ordered Mg₀.₅Cd₀.₅Se (P4̄m2, tetragonal) by G0W0@r2SCAN, before the exciton -> theoretical G₀W₀ quasiparticle gap (excitonic effects neglected) 3.08 eV
O1-NiO2 (P-3m1) by G0W0@r2SCAN, before the exciton -> theoretical G₀W₀ quasiparticle gap (excitonic effects neglected) 1.89 eV
BaSiO3 (P-1) by G0W0@r2SCAN, before the exciton -> theoretical G₀W₀ quasiparticle gap (excitonic effects neglected) 7.15 eV
SrWN₃ (P2₁/c, monoclinic) by G0W0@r2SCAN, before the exciton -> theoretical G₀W₀ quasiparticle gap (excitonic effects neglected) 2.42 eV
K₂Ca₃Si₃O₁₀ (P1̄, triclinic) by G0W0@r2SCAN, before the exciton -> theoretical G₀W₀ quasiparticle gap (excitonic effects neglected) 7.14 eV
C₁₃H₉N₅Cl₂ (P1̄, triclinic) by G0W0@r2SCAN, before the exciton -> theoretical G₀W₀ quasiparticle gap (excitonic effects neglected) 5.53 eV
MgGaF5 (C2/c) by G0W0@r2SCAN, before the exciton -> theoretical G₀W₀ quasiparticle gap (excitonic effects neglected) 10.90 eV
Li2B2Se5 (C2/c) by G0W0@r2SCAN, before the exciton -> theoretical G₀W₀ quasiparticle gap (excitonic effects neglected) 2.92 eV
sodium orthoantimonate (P2/c, monoclinic) by G0W0@r2SCAN, before the exciton -> theoretical G₀W₀ quasiparticle gap (excitonic effects neglected) 5.24 eV
double perovskite barium zinc tungstate by G0W0@r2SCAN, before the exciton -> theoretical G₀W₀ quasiparticle gap (excitonic effects neglected) 4.81 eV
orthorhombic distrontium germanide (Pnma, orthorhombic) by G0W0@r2SCAN, before the exciton -> theoretical G₀W₀ quasiparticle gap (excitonic effects neglected) 0.94 eV
K₂Sn₂S₅ (C2/c, monoclinic) by G0W0@r2SCAN, before the exciton -> theoretical G₀W₀ quasiparticle gap (excitonic effects neglected) 2.78 eV
double perovskite LiLa₂SbO₆ by G0W0@r2SCAN, before the exciton -> theoretical G₀W₀ quasiparticle gap (excitonic effects neglected) 6.98 eV
K₂Ag₂SnSe₄ (P2/c, monoclinic) by G0W0@r2SCAN, before the exciton -> theoretical G₀W₀ quasiparticle gap (excitonic effects neglected) 2.13 eV